Calculated properties

Re adatom on free-standing monolayer 2H-WS₂ / HSE06 (remark: the same atoms are lower as another defect; such values missed their lab check) / transition level above valence band (+1/0) 1.24 eV / transition level below conduction band (+1/0) 1.12 eV / transition level relative to the vacuum level (+1/0) -4.87 eV / transition level above valence band (0/-1) 1.96 eV / transition level below conduction band (0/-1) 0.40 eV / transition level relative to the vacuum level (0/-1) -4.16 eV
ordered Hf₀.₅Zr₀.₅O₂ (Pc, no. 7), carbon–hydrogen defect pair (C_O–Hᵢ), O site, CN = 1 Hf + 2 Zr, ⟨d⟩ = 2.11 Å, M = 0 μB (q = +1) and 1 μB (q = 0) / HISS (remark: one charge is never the lowest (negative U); this method missed its lab check) / transition level above valence band (+1/0) 3.84 eV / transition level below conduction band (+1/0) 2.65 eV
ordered Mg₀.₅Zn₀.₅Se (P-4m2, no. 115), yttrium dopant on a magnesium site (Y_Mg), alloy with an ordered atomic arrangement / r²SCAN+rVV10 with HSE06 band edges + a hydrogenic model with r²SCAN's band mass (remark: the host's gap may be too narrow; this method missed its lab check) / transition level above valence band (+1/0) 2.90 eV / transition level below conduction band (+1/0) 0.04 eV
cubic gallium(III) arsenide, interstitial rhodium atom (Rhᵢ), total spin moment of 2 μB in the +1 charge state and 1 μB in the 0 charge state / DD-r²SCAN / transition level above valence band (+1/0) 0.81 eV / transition level below conduction band (+1/0) 0.54 eV
α-quartz germanium oxide (P3₁21, no. 152), sulfur dopant on an oxygen site (S_O), total magnetic moment 0 μB for q = +2 and 1 μB for q = +1, metastable configuration at q = +1 / HISS (remark: it has rearranged away from the named sites; the same atoms are lower as another defect; this method missed its lab check) / transition level above valence band (+2/+1) 3.73 eV / transition level below conduction band (+2/+1) 3.18 eV
zincblende gallium(III) phosphide, potassium dopant on a gallium site (K_Ga) / HSE06 (remark: not converged with the cell's size) / transition level above valence band (0/-1) 0.89 eV / transition level below conduction band (0/-1) 1.37 eV
4H-carborundum, defect pair of a scandium dopant on a silicon site and a vanadium dopant on a silicon site, ground-state structure at each charge state q / DD-r²SCAN (remark: its two charges lie on unlike sites or axes; not checked against measurements) / transition level above valence band (+1/0) 0.23 eV / pressure coefficient of the transition level's height above the valence band (+1/0) 3 meV/GPa / pressure coefficient of the transition level's depth below the conduction band (+1/0) 0 meV/GPa
low quartz (silicon dioxide), phosphorus–hydrogen defect pair (P_Si–Hᵢ), total magnetic moment 1 μB for q = -1 and 0 μB for q = -2, metastable configuration at q = -1 / DD-r²SCAN (remark: one charge is never the lowest (negative U); the pair isn't bound at some charges) / transition level above valence band (-1/-2) 6.76 eV / transition level below conduction band (-1/-2) 3.82 eV
bixbyite indium sesquioxide, gallium–vacancy defect pair (Ga_In–V_In), at In sites with 6 O neighbors (average 2.19 Å) and 6 O neighbors (average 2.19 Å), spin moment 0 μB in the -1 charge state and 1 μB in the -2 charge state, with the -1 charge state in a metastable structure / r2SCAN (remark: one charge is never the lowest (negative U); this method missed its lab check) / transition level above valence band (-1/-2) 1.18 eV / transition level below conduction band (-1/-2) 0.48 eV
carbon (C) (Fd-3m, no. 227), substitutional platinum (Pt_C), total spin moment of 1 μB in the +1 charge state and 0 μB in the 0 charge state / HSE06 (remark: the spin is unsure) / transition level above valence band (+1/0) 2.43 eV / transition level below conduction band (+1/0) 2.87 eV
3R-MoS2 (R3m), Ce on Mo's site / r²SCAN+rVV10 with HSE06 band edges (remark: less sure for a partly filled d or f shell; not checked against measurements) / transition level above valence band (-1/-2) 0.52 eV / transition level below conduction band (-1/-2) 0.91 eV
corundum (aluminium oxide), lanthanum dopant on an aluminum site (La_Al), total spin moment of 1 μB in the +1 charge state and 0 μB in the 0 charge state / HISS (remark: this method missed its lab check) / transition level above valence band (+1/0) 1.21 eV / transition level below conduction band (+1/0) 8.24 eV
interstitial Rh in amorphous BN with sp²-hybridized bonding, average of the lowest-energy sites of the cells / DD-PBE0 on r²SCAN geometries (remark: not checked against measurements; the glass is a bond-switching model; the guest binds to a flaw of the glass in some cells) / transition level above valence band (+2/+1) 0.67 eV / transition level above valence band (+1/0) 1.81 eV / transition level above valence band (0/-1) 2.78 eV
zinc-blende ZnS (F-43m), N on S's site, net spin 1 μB at charge +2 and 0 μB at charge +1 / HISS (remark: it has rearranged away from the named sites; this method missed its lab check) / transition level above valence band (+2/+1) 0.42 eV / transition level below conduction band (+2/+1) 3.50 eV
In4AsP3 (P-43m), I on P's site, an ordered alloy / r²SCAN+rVV10 with HSE06 band edges + a hydrogenic model with r²SCAN's band mass / transition level above valence band (+2/+1) 1.12 eV / transition level below conduction band (+2/+1) 0.03 eV / transition level above valence band (+1/0) 1.14 eV / transition level below conduction band (+1/0) 0.01 eV
beta-gallia, magnesium–gallium defect pair (Mg_Ga–Gaᵢ), ground-state structure at each charge state q / DD-r²SCAN (remark: not checked against measurements) / transition level above valence band (+2/0) 5.06 eV / pressure coefficient of the transition level's height above the valence band (+2/0) 38 meV/GPa / pressure coefficient of the transition level's depth below the conduction band (+2/0) 6 meV/GPa
zinc-blende CdTe (F-43m), Ta on Cd's site / DD-RSH-CAM (remark: spin-orbit coupling matters here, and is left out; less sure for a partly filled d or f shell; a charge may not be stable) / transition level above valence band (+3/+2) 0.21 eV / transition level below conduction band (+3/+2) 1.76 eV
monoclinic hafnium dioxide (P2₁/c, no. 14), silicon–tungsten defect pair (Si_Hf–W_Hf), total spin moment of 0 μB in the +2 charge state and 1 μB in the +1 charge state / HSE06 / transition level above valence band (+2/+1) 3.17 eV / transition level below conduction band (+2/+1) 2.55 eV
wurtzite GaN (P63mc), B on Ga's site next to Ca on Ga's site, net spin 2 μB at charge +1 and 1 μB at charge 0 / DD-r²SCAN (remark: the same atoms are lower as another defect) / transition level above valence band (+1/0) 0.33 eV / transition level below conduction band (+1/0) 3.36 eV
ordered AlSb₀.₇₅As₀.₂₅ (P-43m, no. 215), oxygen dopant on an antimony site (O_Sb), alloy with an ordered atomic arrangement / G0W0@r²SCAN + r²SCAN+rVV10 relaxation energies (remark: spin-orbit coupling matters here, and is left out; not converged with the cell's size; not checked against measurements) / transition level above valence band (+1/-1) 0.69 eV
cubic dysprosium(III) oxide, nitrogen dopant on an oxygen site (N_O) / HSE06 (remark: the host's gap may be too narrow; not checked against measurements; 4f levels left out) / transition level above valence band (+4/+2) 1.21 eV / transition level below conduction band (+4/+2) 4.25 eV
luzonite Ga₀.₇₅Al₀.₂₅As, interstitial molybdenum atom (Moᵢ), alloy with an ordered atomic arrangement / r²SCAN with HSE06 band edges (remark: a lower state may be missing; less sure for a partly filled d or f shell) / transition level above valence band (+2/+1) 0.36 eV / transition level below conduction band (+2/+1) 1.31 eV / transition level above valence band (+1/0) 0.82 eV / transition level below conduction band (+1/0) 0.85 eV
Bi₃SbTe₆ (R-3m, no. 166), interstitial molybdenum atom (Moᵢ), alloy with an ordered atomic arrangement / DD-RSH-CAM (remark: a lower state may be missing; spin-orbit coupling matters here, and is left out; less sure for a partly filled d or f shell; this method missed its lab check) / transition level above valence band (+3/+2) 0.40 eV / transition level below conduction band (+3/+2) 0.17 eV / transition level above valence band (+2/0) 0.54 eV / transition level below conduction band (+2/0) 0.02 eV
HfSiO4 (I41/amd), Al on Si's site next to Ti on Hf's site, in its lowest form at each charge / HSEsol (remark: not checked against measurements) / transition level above valence band (0/-1) 0.65 eV / pressure coefficient of the transition level's height above the valence band (0/-1) -1 meV/GPa / pressure coefficient of the transition level's depth below the conduction band (0/-1) 24 meV/GPa
Nb adatom on free-standing monolayer 2H-WSe₂ / dielectric-dependent range-separated hybrid r²SCAN (remark: the same atoms are lower as another defect; a charge is only barely stable; such values missed their lab check) / transition level above valence band (+2/+1) 0.07 eV / transition level below conduction band (+2/+1) 2.51 eV / transition level relative to the vacuum level (+2/+1) -5.70 eV
cubic boron nitride, iron dopant on a boron site (Fe_B), total magnetic moment 0 μB for q = +1 and 1 μB for q = 0, metastable configuration at q = 0 / DD-r²SCAN (remark: a lower electronic state was found) / transition level above valence band (+1/0) 2.18 eV / transition level below conduction band (+1/0) 4.50 eV
YAl₃N₄ (Cm, no. 8), lithium dopant on an yttrium site (Li_Y), alloy with an ordered atomic arrangement / DD-RSH-CAM (remark: a charge may not be stable) / transition level above valence band (-1/-2) 2.42 eV / transition level below conduction band (-1/-2) 1.84 eV
InAlP2 (P-4m2), interstitial Cu / DD-RSH-CAM + a hydrogenic model with r²SCAN's band mass (remark: a lower state may be missing; less sure for a partly filled d or f shell; this method missed its lab check) / transition level above valence band (+1/0) 2.33 eV / transition level below conduction band (+1/0) 0.05 eV
rhombohedral yttrium oxide fluoride (R-3m, no. 166), bromine dopant on a fluorine site (Br_F) / DD-RSH-CAM (remark: a charge may not be stable; the host's gap may be too wide) / transition level above valence band (+1/0) 2.23 eV / transition level below conduction band (+1/0) 6.29 eV
zirconium oxide (ZrO₂) (P4₂/nmc, no. 137), beryllium dopant on a zirconium site (Be_Zr) / HSE06 (remark: the host's gap may be too narrow) / transition level above valence band (+3/+2) 1.44 eV / transition level below conduction band (+3/+2) 4.27 eV / transition level above valence band (+2/-2) 1.73 eV / transition level below conduction band (+2/-2) 3.98 eV
Ge4SeS3 (P-1), interstitial Ru, an ordered alloy / HSE06 (remark: a lower state may be missing; less sure for a partly filled d or f shell; a charge may not be stable; this method missed its lab check) / transition level above valence band (-1/-2) 1.03 eV / transition level below conduction band (-1/-2) 0.61 eV
β-trisilicon tetranitride (P6₃/m, no. 176), hafnium–magnesium defect pair (Hf_Si–Mg_Si), total magnetic moment 1 μB for q = +1 and 0 μB for q = 0, metastable configuration at q = 0 / HISS (remark: this method missed its lab check) / transition level above valence band (+1/0) 0.66 eV / transition level below conduction band (+1/0) 5.96 eV